Calculated properties

- L11 PtCu [R-3m], Ga substituting for Cu, 1 in 16: DFT (r2SCAN) substitution energy -0.91 eV
- monoclinic AlNbO4: HSE06@PBE calculated smallest direct gap 5.786 eV
- monoclinic Zn3STeSe [Cc, monoclinic]: DFT (r2SCAN) volume 23.4 Å³ per atom
- Mg14ZnGa [P-6m2], neutral H interstitial, 48-atom cell, from the pure elements: WC (remark: doubtful: it includes the strain energy of another functional's geometry) formation energy 0.03 eV
- MgHf4InC2 [P-6m2], Hg substituting for In, 1 in 4: DFT (r2SCAN) substitution energy 0.49 eV
- thortveitite-type Sc2Si2O7, H on the O site (site 3 of 3), sublattice concentration 1/21: mBEEF calculated widest gap near the Fermi level 5.001 eV, calculated gap between filled and empty levels 0.106 eV
- hcp Ag, substitutional Nb atom, with 4.17% niobium: DFT-PBEsol density of states within about 0.4 eV of the Fermi level 0.377 states/eV per atom
- MoCoNi2 [I4/mmm], (100) surface, 7.0 Å film: hybrid DFT (HSE06) (remark: doubtful: it includes the strain energy of another functional's geometry) surface energy 2.84 J/m²
- Mg2Pb2SnS5 [C2/m], Al substituting for Mg, 1 in 6: hybrid DFT (HSE06) calculated gap between filled and empty levels 0.000 eV
- orthorhombic ScPdCu [Cmcm, orthorhombic]: hybrid DFT (HSE06) density of states within about 0.2 eV of the Fermi level 0.527 states/eV per atom
- Y5SiSe4 [I4/m], neutral Se vacancy, 30-atom cell, from the pure elements: hybrid DFT (HSE06) (remark: doubtful: it includes the strain energy of another functional's geometry) formation energy 4.35 eV
- Ca2In2Bi3, slab model of the (001) surface, ~10 Å slab cut parallel to {0001} of the hexagonal parent structure, with Cd occupying the outermost In sites: DFT-PBEsol calculated band gap 0.00 eV
- double perovskite Cs2NaFeCl6 [Fm-3m], neutral Cs interstitial, 30-atom cell: DFT (r2SCAN) net spin moment of the cell 14 μB, largest spin moment on one atom 4.039 μB
- orthorhombic SnGe11 [C222, orthorhombic], neutral vacancy on the Ge sublattice (site 2 of 5), 24-atom simulation cell, Sn-rich chemical potentials: DFT (r2SCAN) formation energy 2.69 eV
- orthorhombic Sr2CaGa2Ge2 [Immm, orthorhombic], (010) facet, film thickness 11.6 Å: DFT-PBEsol work function 3.42 eV
- monoclinic PtNi2Cu3 [Cm, monoclinic], neutral Ni-on-Pt antisite, 36-site supercell: OFR2 (remark: doubtful) spin polarisation near the Fermi level -27.87 %, largest spin moment on one atom 0.409 μB
- Zr3Nb2MoN6 [P-6m2]: hybrid DFT (HSE06) formation energy -1.28 eV per atom
- monoclinic Ga4Al3N7 [Cm, monoclinic], Zn on the Ga site (site 4 of 4), sublattice concentration 1/8: DFT (r2SCAN) lattice constant a 13.76 Å, lattice constant b 3.133 Å, lattice constant c 7.707 Å, mean distance from the doped site to its 4 nearest neighbours 2.004 Å, change in volume per atom 0.369 %
- beta-Nb2C, Mn on the Nb site, sublattice concentration 1/18: DFT (LDA) density of states within about 0.4 eV of the Fermi level 0.510 states/eV per atom, spin polarisation near the Fermi level 0.93 %, net spin moment of the cell 0.780 μB, largest spin moment on one atom 1.077 μB
- hexagonal CrRh2 [P-62m, hexagonal]: DFT (r2SCAN) lattice constant a 7.096 Å, lattice constant c 2.678 Å, density 10.99 g/cm³, mean distance to the nearest neighbour 2.525 Å, shortest distance between two atoms 2.501 Å
- cubic CsRbNbI6 [F-43m, cubic]: DFT-PBEsol formation energy -1.14 eV per atom
- tetragonal YNi4As2 [P42/mnm, tetragonal], (001) facet, film thickness 9.3 Å: DFT-PBEsol surface energy 1.79 J/m²
- monoclinic Sn3Ge4Te7 [Cm, monoclinic]: DFT (LDA) calculated widest gap near the Fermi level 0.352 eV, calculated gap between filled and empty levels 0.352 eV
- orthorhombic Ga2O3 [Pbcn, orthorhombic], (010) facet, film thickness 10.0 Å: HSEsol electron affinity 5.15 eV [experiment: Ga2O3 (C2/m): electron affinity 4 eV]
- TiWMn4 [F-43m]: mBEEF density of states within about 0.4 eV of the Fermi level 1.261 states/eV per atom
- orthorhombic SrMgZn2F8 [Cmmm, orthorhombic], (010) facet, film thickness 10.6 Å: hybrid DFT (HSE06) surface energy 0.39 J/m²
- tetragonal NbRh5Si [P4/mmm, tetragonal], neutral vacancy on the Si sublattice, 28-atom supercell, elemental reference states: hybrid DFT (HSE06) (remark: doubtful: it includes the strain energy of another functional's geometry) formation energy 5.48 eV
- trigonal Sc3RuPt2 [P-3m1, trigonal], (10-10) facet, film thickness 11.8 Å: hybrid DFT (HSE06) (remark: doubtful: it includes the strain energy of another functional's geometry) surface energy 1.70 J/m²
- orthorhombic ScFeCo2Sb2 [Pmn21, orthorhombic], Cu on the Co site (next to 1 Fe, 4 Sb and 3 Sc), sublattice concentration 1/8: DFT (r2SCAN) density of states within about 0.4 eV of the Fermi level 0.389 states/eV per atom, spin polarisation near the Fermi level 47.81 %, net spin moment of the cell 14 μB, largest spin moment on one atom 3.203 μB
- orthorhombic Sr5Sn3 [Fmmm, orthorhombic], neutral vacancy on the Sr sublattice (5-fold site), 32-site supercell: BEEF-vdW (remark: doubtful) net spin moment of the cell 1.975 μB
- Mg3Cd5S8 [R3m], neutral Mg vacancy (site 2 of 3), 48-atom cell: TASK net spin moment of the cell 1.999 μB, largest spin moment on one atom 0.299 μB
- MgLa3Al2 [P4/mmm], (110) surface, 10.6 Å film: DFT-PBEsol density of states within about 0.2 eV of the Fermi level 1.000 states/eV per atom